rSCAN run on C1 Ge4 Si1 in #156 (remark: doubtful: it includes the strain energy of another functional's geometry) finished: formation energy per atom = 0.43 eV per atom
HSE06 hybrid DFT run on Hf1 O4 Sn2 in #135 finished: bulk modulus K = 62 GPa
r2SCAN meta-GGA run on SrCaMgAl7 in P-4m2, at 4 GPa finished: relative change in volume ΔV/V0 = -6.099 %
GFN1-xTB (tight binding) run on AgCuCl6 in R-3, at 4.5 GPa finished: volume = 19.6 Å3/atom
optB88-vdW run on S4 Sn1 Ti1 in #10 finished: volume = 21.4 Å3/atom
vdW-DF-cx run on MgGa in C2/m, +0.8% uniaxial strain along [001] finished: density of states within about 0.2 eV of the Fermi energy = 0.383 states/eV per atom, ⟨vF⟩ = 10.51 10⁵ m/s
r2SCAN meta-GGA run on 21H-SiC in #156, +3% biaxial strain in the (0001) plane, other dimensions held finished: E(ε) − E(0) = 34.15 meV/atom, mean in-plane stress (negative in compression) = 16.51 GPa
r2SCANh run on wurtzite-stannite Cu2ZnSiSe4, +2% biaxial strain in the (010) plane finished: calculated minimum direct band gap = 1.463 eV [observed: unstrained Cu2ZnSiSe4 (wurtz-stannite, Pmn21): smallest direct gap = 2.35 eV (300 K)]
TASK run on Hg3 I3 P1 in #6 finished: conduction-band effective mass = 0.16 m0
DFT (PBEsol) run on Cd6 S1 Se6 Sn1 in #160 finished: lowest optical phonon frequency at Γ (imaginary shown as negative) = 30.79 cm^-1
optPBE-vdW run on Mo1 N2 Ti1 in #166 finished: density of states within about 0.2 eV of the Fermi energy = 0.580 states/eV per atom, ⟨vF⟩ = 4.949 10⁵ m/s
DFT (PBEsol) run on Mn8CoNi3Al4 in P-43m, +1.6% uniaxial strain along [110], other dimensions held (remark: doubtful) finished: density of states within about 0.4 eV of the Fermi energy = 0.841 states/eV per atom, spin polarisation near the Fermi level = -1.65 %, maximum local spin moment = 2.678 μB, E(ε) − E(0) = 2.485 meV/atom, uniaxial stress (+ tensile, − compressive) = 4.600 GPa
G0W0+BSE run on Al1 La2 O6 Sc1 in #148 (remark: doubtful) finished: ground-state direct-exciton binding energy = 0.585 eV, E_opt (first bright exciton) = 6.725 eV, threshold energy for strong absorption (10 per micrometer) = 6.590 eV, reflectance at 589 nm = 12.26 %, 589 nm refractive index = 2.078
PBEsol+SOC run on Ba1 F6 Re1 in #166 finished: total magnetic moment per atom = 0.36 μB per atom
DFT-LDA run on B2 C2 La3 N2 in #12 finished: density of states within about 0.2 eV of the Fermi energy = 0.228 states/eV per atom
PET-OMat-S (machine-learned potential) run on Ga6 In2 Y1 in #191 finished: formation energy per atom = -0.12 eV per atom
r2SCAN+D3(BJ) run on C14H10N4S4 in C2/m, -3.6% uniaxial strain along [001], other dimensions held finished: density of states within about 0.4 eV of the Fermi energy = 0.168 states/eV per atom, E(ε) − E(0) = 3.479 meV/atom, uniaxial stress (+ tensile, − compressive) = -3.315 GPa
DFT (PBEsol) run on Ag2 Li1 Se4 Ta1 in #82, -4.5% uniaxial strain along [100] (remark: doubtful) finished: harmonic mean of the directional hole effective masses = 1.479 m0
DFT (PBEsol) run on Ni1 Pd2 Rh7 in #5, +0.8% biaxial strain in the (001) plane finished: density of states within about 0.2 eV of the Fermi energy = 1.622 states/eV per atom, spin polarisation near the Fermi level = -1.34 %, maximum local spin moment = 0.311 μB, E(ε) − E(0) = 2.855 meV/atom, mean in-plane stress (negative in compression) = 4.067 GPa
DFT (PBEsol) run on Co1 P2 U1 in #129, +2% uniaxial strain along [001] finished: lattice parameter along the a axis = 3.623 Å, c-axis length = 9.263 Å, density = 9.803 g cm⁻³, average nearest-neighbor distance = 2.459 Å, shortest center-to-vertex distance in the U coordination polyhedron = 2.804 Å, longest U bond length in the first coordination shell = 3.047 Å
r2SCAN meta-GGA run on Cd1 Pb6 S7 in #139, -1% biaxial strain in the (001) plane finished: E(ε) − E(0) = 2.499 meV/atom, mean in-plane stress (negative in compression) = -1.479 GPa
r2SCAN meta-GGA run on Pb3 S4 Zn1 in #31 finished: formation energy per atom = -0.64 eV per atom
r2SCAN+SOC run on Rh1 Ti3 in #63 finished: calculated band-gap energy = 0.00 eV
optB86b-vdW run on Ag1 Ni3 Sb1 Sn2 in #8, +3% biaxial strain in the (100) plane finished: density of states within about 0.2 eV of the Fermi energy = 0.479 states/eV per atom
PET-OMat-S (machine-learned potential) run on LiBa2CuAs2 in P-6m2 finished: elastic constant C44 = 29.02 GPa, Poisson's ratio from the Hill-averaged bulk and shear moduli = 0.226, polycrystalline longitudinal elastic wave velocity vl = 4.005 km s⁻¹, aggregate shear-wave velocity VS = 2.384 km s⁻¹, Debye temperature derived from elastic moduli = 263.4 K
mBJ run on As1 Cs2 H4 O8 P1 in #5 finished: calculated minimum direct band gap = 7.095 eV
r2SCAN meta-GGA run on Al7 Co5 in #38, +1.5% shear strain between [100] and [010] finished: density of states within about 0.4 eV of the Fermi energy = 0.715 states/eV per atom, spin polarisation near the Fermi level = -34.10 %, maximum local spin moment = 1.243 μB
DFT (PBEsol) run on Au1 Mg1 Nb1 in #194 finished: elastic constant C33 = 263.6 GPa, elastic constant C44 = 21.32 GPa, Poisson's ratio from the Hill-averaged bulk and shear moduli = 0.366, polycrystalline longitudinal elastic wave velocity vl = 4.243 km s⁻¹, aggregate shear-wave velocity VS = 1.950 km s⁻¹, Debye temperature derived from elastic moduli = 253.6 K
DFT (PBEsol) run on Al4 Cu2 W3 in #12, on the lattice of Ti3Cu2Al4 finished: calculated band-gap energy = 0.00 eV
MACE-MPA-0 (machine-learned potential) run on Hg3 S2 Se2 Zn1 in #156 (remark: without LO-TO splitting) finished: highest Γ-point phonon frequency = 260 cm^-1
MS2 run on Al3 Co1 Ni3 Pt1 in #99 finished: calculated band-gap energy = 0.00 eV
PET-OMat-S (machine-learned potential) run on C1 Si5 in #13 finished: volume = 16.5 Å3/atom